{"formula": "monoclinic Bi3SbTe6", "sg": "Cm", "case": "two-dimensional (2D) nanosheet, 1 layer thick", "xc": "PBE+D3(BJ)", "E_vac − E_CBM [eV]": 4.30}
{"formula": "monoclinic Sn3GeS8", "sg": "P2/m", "case": "two-dimensional (2D) nanosheet, 2 monolayers", "xc": "MS2", "E_vac − E_CBM [eV]": 5.32}
{"formula": "(001) α-PbF2 surface", "sg": "Pnma", "case": "film 7.6 angstroms in thickness", "xc": "DFT-r2SCAN", "E_vac − E_CBM [eV]": 1.71}
{"formula": "MoSeS", "case": "two-dimensional (2D) nanosheet", "xc": "DFT-PBE", "remark": "doubtful", "E_vac − E_CBM [eV]": 3.91}
{"formula": "(100) orthorhombic ScGaO3 surface", "sg": "Pnma", "case": "film 8.1 angstroms in thickness", "xc": "DFT-PBE", "E_vac − E_CBM [eV]": 3.81}
{"formula": "GaAlAs2", "sg": "Cm", "case": "(010) surface, 6.0 Å film", "xc": "DFT (LDA)", "E_vac − E_CBM [eV]": 4.58}
{"formula": "(11-20) rhombohedral GaAlPSb surface", "sg": "R3m", "case": "film 4.1 angstroms in thickness", "xc": "DFT-PBEsol", "E_vac − E_CBM [eV]": 3.74}
{"formula": "BiTeI", "case": "Bi-site Si (Si_Bi) in a sheet, in-plane strain ε_xx = ε_yy = +0.75%, 25% Si", "xc": "RPBE", "remark": "doubtful", "E_vac − E_CBM [eV]": 4.73}
{"formula": "(110) antifluorite Na2Se surface", "sg": "Fm-3m", "case": "film 14.5 angstroms in thickness", "xc": "DFT (LDA)", "E_vac − E_CBM [eV]": 2.94}
{"formula": "beta-Sn3N4", "sg": "P63/m", "case": "(0001) surface, 8.6 Å film", "xc": "DFT-PBEsol", "E_vac − E_CBM [eV]": 5.73}
{"formula": "wurtzite ZnS", "sg": "P63mc", "case": "(11-20) surface, 7.7 Å film", "measured": "ZnS (cubic, F-43m): electron affinity 3.9 eV (298 K)", "xc": "HSE06@PBE", "E_vac − E_CBM [eV]": 3.29}
{"formula": "rhombohedral GeBiSbTe4", "sg": "R3m", "case": "two-dimensional (2D) nanosheet, 2 monolayers", "xc": "r2SCAN+rVV10", "remark": "doubtful", "E_vac − E_CBM [eV]": 5.23}